compound, symmetry, functional, density [g/cm³], energy above competing phases [meV/atom], cohesive energy [eV/atom]
ZnK4P2, "R-3m, No. 166", r²SCAN, 1.97, -75, 2.19
LaSbS3, "P2_12_12_1, No. 19", r²SCAN, 4.82, 24, 4.46